* gaseous MoO2(NMe2)2⁺, doublet, cation of: bis(dimethylamido)dioxomolybdenum: ωB97X-D3(BJ) Mo Hirshfeld charge 0.95 e, Hirshfeld net atomic charge on each oxygen -0.32 e, lowest Hirshfeld group charge among the N(CH3)2 ligands 0.23 e, highest sum of Hirshfeld atomic charges within one dimethylamido ligand 0.45 e, Hirshfeld spin population on the Mo atom -0.13, integrated spin density on each O atom (Hirshfeld partitioning) 0.00
* cubic BN (space group F-43m), Sb-for-B substitution, defect charge +1, spin moment 1 μ_B, 1×10²⁰ defects per cm³, 300 K, BTE-RTA, phonon-electron scattering not included: PBEsol (partly with r2SCAN force constants) + T-matrix and Boltzmann transport (remark: the same calculation in r2SCAN missed its lab check on dopants that give free carriers; the defect's scattering is probably a little low; leaves out scattering by the defect's spin or reorientation; from a small supercell, whose images affect the defect strongly) upper cutoff frequency for 50% of the cumulative phonon thermal conductivity 12 THz, phonon mean free path (MFP) at which cumulative κ reaches 50% of the total 72 nm
* monoclinic HfO2 (space group P21/c), complex of a N-for-O substitution and an Al-for-Hf substitution, charge +3, spin 1/2, on the O site with 3 Hf at a mean 2.08 Å, about C1 symmetry, nucleus: Hf with 7 O at 2.02 to 2.38 Å, 3.36 Å from the atom with the most spin: HSE06 (remark: the isotropic part lacks core polarization) smallest-magnitude principal value of the ¹⁷⁷Hf hyperfine tensor 5.74 MHz, ¹⁷⁷Hf HFC principal value A_ii (second largest in magnitude) 5.82 MHz, ¹⁷⁷Hf principal hyperfine coupling constant (largest in magnitude) 8.29 MHz
* bare Ru(0001) slab, surface Ru atom (bonded to 9 Ru, and to W of the adsorbate; 0.1 Å below the adsorbate-free surface's top heavy atom) beside intact adsorbed WF6, θ = 0.99 nm⁻²: r2SCAN+rVV10 lower end of the Ru–Ru bond-length range 2.57 Å, Ru-Ru bond length (max) 2.76 Å, Ru–W(ads) bond length 2.42 Å
* tetragonal (P42/nmc) ZrO2 with Y on 3.12% of the cation sites and F on 1.56% of the anion sites, stress-free, one quasi-random Zr31YO63F cell: r2SCAN+rVV10 mean Born dynamical charge of Y 4.02 e, mean Born dynamical charge of Zr 5.43 e, mean Born dynamical charge of O -2.71 e, mean Born dynamical charge of F -1.63 e
* bare (110) face of NiAl, reacted HI (split into I (on Al and Ni) and H (on Ni)), θ = 1.08 nm⁻²: r2SCAN on r2SCAN+rVV10 geometries (remark: other products may be lower) adsorbate-modified work function 4.53 eV
* vacuum-separated ZrO2 (011) slab containing 8 cation layers and constructed from the monoclinic structure (space group P21/c), surface loading of 5 H2O for every 38 Å² of each face: one-shot HSE06 on r2SCAN+rVV10 orbitals and geometries (remark: not checked against measurements; some molecules are loosely bound and turn easily; sensitive to the arrangement of H) ionization energy shift with respect to the bare film (referenced to the bulk band edge, average of both faces) -0.44 eV
* Cu grown pseudomorphically on Au(110): rev-vdW-DF2 (remark: the same calculation in r2SCAN+rVV10 missed its lab check on wetting; two layers have merged into one denser, buckled layer) ΔE_f (ML 3) per atom vs. unstrained bulk metal -0.07 eV
* fluorinated wurtzite ZnO(10-10), with 11.9 F per nm², O atom (in ClMoO2; bonded to Mo) of reacted MoO2Cl2 (split into ClMoO2 (on F, O and Zn) and Cl (on Zn)), coverage 0.75 per nm²: r2SCAN ΔSCF on r2SCAN+rVV10 geometries (remark: its lab check passed, but had no case like this; the surface is metastable, as it has a lower form; other products may be lower) initial-state contribution to the O 1s core-level shift relative to the substrate peak 0.74 eV
* wurtzite AlN (space group P63mc), Si on N's site, charge -1, no free-carrier scattering, 1e20 defects/cm³, averaged over directions: HSE06 (partly with r2SCAN force constants) + T-matrix and Boltzmann transport (remark: the same calculation in r2SCAN missed its lab check on dopants that give free carriers; the defect's scattering is probably a little low; the change in the bonds probably reaches beyond the atoms calculated) κ_lat(200 K) 211 W m-1 K-1, κ_lat(400 K) 111 W m-1 K-1, κ_lat(600 K) 78.9 W m-1 K-1
* amorphous In-Zn oxide (In:Zn = 1:1), O atom (neighbours Zn at 1.93 Å (which has 4 O), Zn at 1.94 Å (4 O), Zn at 1.97 Å (4 O), Zn at 1.98 Å (5 O); 2.41 Å from the defect) at interstitial H (charge 0; as H on metal; nearest metals Zn at 1.8 Å, Zn at 1.8 Å, In at 3.6 Å, In at 3.6 Å and Zn at 3.6 Å): r2SCAN (remark: a learned potential made the glass; this form is never the stable one in HSE06) ¹⁷O Fermi contact term -48.0 MHz, ¹⁷O HFC tensor principal value of least magnitude -22.0 MHz, principal ¹⁷O hyperfine coupling constant of intermediate magnitude -23.0 MHz, oxygen-17 principal hyperfine parameter A of largest magnitude -98.0 MHz
* free-standing (101) slab of polar orthorhombic (Pca21) Hf0.5Zr0.5O2 with 8 cation layers, polar axis: c, ordering: alternate Hf/Zr planes, surface substitution: O → 2 F, count on each face: 1 per 37 Å² cell: HSE06 on r2SCAN+rVV10 geometries (remark: not checked against measurements) parent-crystal ΔE vs. bulk monoclinic (P21/c) 66.5 meV per cation
* bare (100) face of TiN, reaction Ru(EtCp)2 → C14H17Ru* + H* (by C-H scission, on the surface's metal atoms; Ru(EtCp)2 = bis(ethylcyclopentadienyl)ruthenium) at a full inhibitor layer of bis(dimethylamino)dimethylsilane (bound by SiMe2(NMe2)2 → SiC4H12N* + C2H6N*; 1.1 per nm²), less one molecule per cell,, lateral cell area: 1.78 nm²: rev-vdW-DF2//r2SCAN+rVV10 (remark: not checked against measurements; from a constrained structure, not a true saddle) transition-state level, with the zero of energy at the separated reactants 0.40 eV, E_a from the adsorbed state 1.34 eV, increase in TS energy caused by the inhibitor, relative to the uninhibited surface, each at its best site -0.09 eV
* gas-phase dissociation WO2(OEt)2⁻ → WO(OEt)2⁻ + O: ωB97M-V//ωB97X-D3(BJ) (remark: not checked against measurements) dissociation energy at 0 K 7.25 eV
* 2H-WSe2 (space group P63/mmc) with Nb replacing 4.17% of the W atoms (6.7×10²⁰ cm⁻³), bulk layered structure, periodically repeated neutral impurities, r2SCAN+rVV10 lattice of the pure host, spin-orbit coupling not included: LAK on r2SCAN+rVV10 geometries (remark: the same calculation in HSE06 missed its lab check) calculated change in E_g with doping (host-like valence edge to host-like conduction edge) -0.042 eV
* amorphous oxide of In and Ga in the atomic ratio 1:5, Ga atom (bonded to 4 O; 2.43 Å from the defect) at interstitial H (charge +1; as a hydroxyl; nearest metals Ga at 2.4 Å, Ga at 2.6 Å, In at 2.7 Å, Ga at 2.9 Å and Ga at 3.6 Å): r2SCAN (remark: not checked against measurements; a learned potential made the glass; without the cell's charged background, about 0.2 eV higher per unit of positive charge; with the core hole its sign may differ) ΔE_B(Ga 1s, initial state) with respect to the pristine-film Ga average -0.08 eV, initial-state contribution to the Ga 1s binding energy shift, referenced to the same atom with no defect present 0.18 eV